DFT results

DFT (PBEsol) run on SnGe3 (P3m1), tin-site phosphorus (next to 1 Ge and 3 Sn), with 11.1% phosphorus finished: N(E) within ~0.4 eV of E_F = 0.172 states/eV per atom
DFT (PBE) run on Al2AsP (P-4m2) finished: mass per unit volume = 2.989 g/cm3, average distance from each atom to its closest neighbor = 2.420 Å, average distance between P and its 4 nearest neighbours = 2.405 Å, average distance between As and its 4 nearest neighbours = 2.464 Å
DFT (r2SCAN) run on AgTa (P4/nmm), (0 0 1) facet, film 12.1 angstroms in thickness finished: N(E) within ~0.2 eV of E_F = 1.091 states/eV per atom
DFT (PBEsol) run on Ga3P2As (P3m1), (11-20) surface, 3.9 Å film finished: calculated band gap = 1.7 eV